tetragonal AgIn3P2Se2 (space group P-4m2) | GW (G₀W₀@r2SCAN) | theoretical minimum direct band gap 1.04 eV | theoretical band gap including spin-orbit coupling 1.00 eV | theoretical Eg^dir (with SOC) 1.00 eV
Sr3TiIrO7 (space group I4mm) | r2SCAN meta-GGA | abs(CQ) for Ir 205 MHz | highest pure quadrupole resonance frequency of iridium 103 MHz